Simulation summary

With HSEsol, we obtain for Pb2ZrTiO6 (space group P4/mbm) (remark: doubtful: it includes the strain energy of another functional's geometry) an energy relative to the ordered I4/m structure of 8.588 meV atom⁻¹.
With DFT (PBE), we obtain for Sr2TiIrO6 (space group P4/mcc) an energy relative to the ordered I4/m structure of 21.26 meV atom⁻¹.
Calculations on Sr2HfZrO6 (space group P4/mcc) with DFT (PBEsol) yield an energy relative to the ordered I4/m structure of 0.406 meV atom⁻¹.
Calculations on Sr2ZrTiO6 (space group P4/mcc) with PBE+U (remark: doubtful: it includes the strain energy of another functional's geometry) yield an energy relative to the ordered I4/m structure of 11.15 meV atom⁻¹.